InAlCu4S6 in Cm (-1% uniaxial strain along [001]) was studied in r2SCAN+SOC, where its density of states N(E) averaged over approximately EF ± 0.4 eV equals 0.518 states/eV per atom.
Sn6Pd4AuCo in P-3m1 was studied in r2SCAN meta-GGA, where its density of states N(E) averaged over approximately EF ± 0.4 eV equals 0.458 states/eV per atom.
Sn8Au2Pd3Ni in Pm was studied in optB86b-vdW, where its density of states N(E) averaged over approximately EF ± 0.4 eV equals 0.370 states/eV per atom.
Within SOGGA, Ir2CoPdSi2 in P3m1 (-3% biaxial strain in the (0001) plane, other dimensions held) is found to have a density of states N(E) averaged over approximately EF ± 0.4 eV of 0.592 states/eV per atom, a spin polarization ratio near the Fermi energy of -21.72 %, a highest spin moment of any atom of 0.860 Bohr magnetons, an E_strain of 52.14 meV/atom and an average in-plane normal stress (+ tensile, − compressive) of -23.36 GPa.
Within MS1, TaNb2MoS8 in Pmm2 is found to have a density of states N(E) averaged over approximately EF ± 0.4 eV of 0.535 states/eV per atom.
Within DFT (PBEsol), La4AsS7 in P-4m2 is found to have a density of states N(E) averaged over approximately EF ± 0.4 eV of 0.183 states/eV per atom, a Hill-averaged shear modulus GH of 44.75 GPa, an E_VRH of 114.5 GPa, a c11 of 151.8 GPa, a c12 of 68.50 GPa and a c13 of 48.53 GPa.
Within r2SCAN meta-GGA, Ga3Pt5 in Pbam (-1% uniaxial strain along [001]) is found to have a density of states N(E) averaged over approximately EF ± 0.4 eV of 0.274 states/eV per atom, an E_strain of 0.584 meV/atom and a stress along the uniaxial loading direction (positive for tension) of -1.304 GPa.
Fe2La3N6 in I4/mmm (on the lattice of La3V2N6) was studied in DFT (PBEsol), where its density of states N(E) averaged over approximately EF ± 0.4 eV equals 0.510 states/eV per atom, its spin polarization ratio near the Fermi energy equals -31.35 % and its highest spin moment of any atom equals 1.904 Bohr magnetons.
Ni3Ti-type Pt3Ti (-2% biaxial strain in the (0001) plane) was studied in r2SCAN meta-GGA (remark: doubtful: the average over energy may be far from the value at the Fermi level itself, and can even change the other way), where its density of states N(E) averaged over approximately EF ± 0.4 eV equals 0.509 states/eV per atom.
Within r2SCAN+D3(BJ), ordered HfSe1.75Te0.25 in P3m1 is found to have a density of states N(E) averaged over approximately EF ± 0.4 eV of 0.152 states/eV per atom.
C8H6N2O2Te4 in P-1 (+1.5% biaxial strain in the (010) plane) was studied in r2SCAN+D3(BJ)+SOC, where its density of states N(E) averaged over approximately EF ± 0.4 eV equals 0.088 states/eV per atom.
ZrNbLa4O10 in Amm2 was studied in DFT (PBEsol), where its density of states N(E) averaged over approximately EF ± 0.4 eV equals 0.365 states/eV per atom.
Within r2SCAN meta-GGA, Cu2ZnSnS4 in Ama2 is found to have a density of states N(E) averaged over approximately EF ± 0.4 eV of 0.279 states/eV per atom.
Hf2NbCr3N6 in P3m1 (at 2.5 GPa) was studied in r2SCAN meta-GGA, where its density of states N(E) averaged over approximately EF ± 0.4 eV equals 0.237 states/eV per atom, its spin polarization ratio near the Fermi energy equals -20.05 % and its highest spin moment of any atom equals 2.502 Bohr magnetons.
Within DFT (PBEsol), Si5C in P2/m is found to have a density of states N(E) averaged over approximately EF ± 0.4 eV of 0.138 states/eV per atom.
MoTi3Si4C8 in R3m (at 6 GPa) was studied in DFT (PBEsol), where its density of states N(E) averaged over approximately EF ± 0.4 eV equals 0.227 states/eV per atom.
Within r2SCAN meta-GGA, Nb2Co3Si in P63/mmc (remark: doubtful: two programs disagree under PBEsol) is found to have a density of states N(E) averaged over approximately EF ± 0.4 eV of 1.048 states/eV per atom.
pyrite-type PtSb2 in Pa-3 was studied in DFT (PBEsol), where its density of states N(E) averaged over approximately EF ± 0.4 eV equals 0.178 states/eV per atom.
Mo3TaS4Te4 in Pm was studied in rev-vdW-DF2, where its density of states N(E) averaged over approximately EF ± 0.4 eV equals 0.311 states/eV per atom.
W3VO8 in Immm (-1.2% uniaxial strain along [001]) was studied in DFT (PBEsol) (remark: doubtful: the cell isn't fully relaxed), where its density of states N(E) averaged over approximately EF ± 0.4 eV equals 0.421 states/eV per atom, its highest spin moment of any atom equals 0.000 Bohr magnetons, its E_strain equals 4.910 meV/atom and its stress along the uniaxial loading direction (positive for tension) equals -6.370 GPa.
Within rMS-RPBEl, V2CrBaAgNaO8 in P3m1 is found to have a density of states N(E) averaged over approximately EF ± 0.4 eV of 0.346 states/eV per atom, a spin polarization ratio near the Fermi energy of 68.36 % and a highest spin moment of any atom of 3.094 Bohr magnetons.
Within HSE06 hybrid DFT, InAu2Fe in Pmmm (-1.5% uniaxial strain along [100]) (remark: doubtful) is found to have a density of states N(E) averaged over approximately EF ± 0.4 eV of 0.276 states/eV per atom, a highest spin moment of any atom of 3.331 Bohr magnetons, an E_strain of 0.882 meV/atom and a stress along the uniaxial loading direction (positive for tension) of -1.103 GPa.
Within r2SCAN meta-GGA, Pd2TeSe3 in Pc is found to have a density of states N(E) averaged over approximately EF ± 0.4 eV of 0.567 states/eV per atom.
Within optB88-vdW, Pb2W2S5Se3 in P3m1 (on the lattice of W2Sn2S5Se3) (remark: doubtful: a control may not isolate what it is meant to, or may not be quite as described) is found to have a density of states N(E) averaged over approximately EF ± 0.4 eV of 0.557 states/eV per atom.